Computed values

Compound & Space group & Functional & Density [g/cm³] & Energy above competing phases [meV/atom] & Cohesive energy [eV/atom] & States at Fermi level [per eV per atom] \\
\hline
Cu3S2 & P-1 & r²SCAN & 5.61 & 74 & 3.71 & 0.52 \\